Simulation summary

[r2SCAN] Ru5TiSi4 (#123): ΔEf = -0.70 eV atom⁻¹
[r2SCAN] ScLa4 (#139): Sc local moment = 0.77 μ_B
[r2SCAN+U+rVV10 shifted to the HSE06 gap] Cr2Cs3Br9 (#194): refractive index in the long-wavelength limit = 1.93, high-frequency dielectric constant ε∞ = 3.71, index of refraction at 589 nm = 2.01, birefringence Δn at long wavelengths = 0.020, optical birefringence at 589 nm = 0.026, Abbe number = 13
[r2SCAN] In3RuLa8 (#186): mean Bader effective charge QB of La = 0.96 e, mean Bader effective charge QB of Ru = -2.16 e, mean Bader effective charge QB of In = -1.84 e